Q: What does EAM (force field) give for Mo6Al7 (space group R-3m) (+2% uniaxial strain along [0001]) (remark: doubtful: it relaxed to a cell whose proportions differ from the given one's by over 8%)?
A: The strain energy is 4.193 meV atom⁻¹ and the uniaxial stress (+ tensile, − compressive) is 4.184 GPa.

Task: estimate the r2SCAN result for Sc2ZnSb4 (space group P-4m2) (+1.6% biaxial strain in the (001) plane) (remark: doubtful).
Answer: strain energy 4.405 meV atom⁻¹

Q: What does PET-OMAD-S (machine-learned potential) give for Ga3B3As4Bi2 (space group No. 156) (uniaxially strained by +4.5% along [11-20], zero transverse strain)?
A: The strain energy is 16.15 meV atom⁻¹ and the uniaxial stress (+ tensile, − compressive) is 5.441 GPa.

Q: What does rigid-ion Morse (force field) give for Al2Ti2O7 (space group No. 15) (uniaxial strain ∥ [001]: +2.25%)?
A: The strain energy is 2.652 meV atom⁻¹ and the uniaxial stress (+ tensile, − compressive) is 3.362 GPa.

Q: What does r2SCAN give for KLiZnO2 (space group No. 12) (uniaxial strain ∥ [001]: +1.2%)?
A: The strain energy is 0.517 meV atom⁻¹ and the uniaxial stress (+ tensile, − compressive) is 1.353 GPa.

Q: What does r2SCAN give for Fe5Co2Ni (space group No. 139) ((001) in-plane biaxial strain of +2%, no out-of-plane cell relaxation) (remark: doubtful)?
A: The strain energy is 10.95 meV atom⁻¹.

Task: estimate the SevenNet-0 (machine-learned potential) result for Ti5MoCo4 (space group No. 123) ((001) in-plane biaxial strain of +2.25%, no out-of-plane cell relaxation).
Answer: strain energy 14.96 meV atom⁻¹ and average of the two in-plane principal stresses (tension taken as positive) 7.382 GPa

Q: What does MACE-MPA-0 (machine-learned potential) give for ZnGa3 (space group No. 123) (uniaxial strain ∥ [110]: +0.5%) (remark: doubtful: it relaxed to a cell whose proportions differ from the given one's by over 8%)?
A: The strain energy is 0.026 meV atom⁻¹ and the uniaxial stress (+ tensile, − compressive) is 0.088 GPa.

Task: estimate the PET-MAD-S 1.6 (machine-learned potential) result for Cs2SnGeI6 (space group No. 160) (uniaxial strain ∥ [11-20]: +1%) (remark: doubtful: the cells may differ in a second way, such as a distortion that only some of them made, so their differences needn't come from the stated change).
Answer: strain energy -2.629 meV atom⁻¹ and uniaxial stress (+ tensile, − compressive) 0.226 GPa

Task: estimate the r2SCAN result for Ga4AlAs2Sb3 (space group Imm2) (+2% biaxial strain in the (100) plane).
Answer: strain energy 8.371 meV atom⁻¹ and average of the two in-plane principal stresses (tension taken as positive) 2.538 GPa

Q: What does SevenNet-0 (machine-learned potential) give for Ba3Sc2HfO9 (space group P-3m1) (+1% biaxial strain in the (0001) plane, other dimensions held)?
A: The strain energy is 2.554 meV atom⁻¹ and the average of the two in-plane principal stresses (tension taken as positive) is 2.675 GPa.

Q: What does PET-OMat-S (machine-learned potential) give for SrAuAs (space group No. 187) (under biaxial strain of +2.4% in the (0001) plane)?
A: The strain energy is 13.92 meV atom⁻¹ and the average of the two in-plane principal stresses (tension taken as positive) is 3.498 GPa.